Calculated properties

orthorhombic Ti<sub>3</sub>Ru<sub>4</sub>Ge<sub>4</sub> (Immm) | PET-OMAD-S (machine-learned potential) (remark: without LO-TO splitting) | top optical phonon 336 cm-1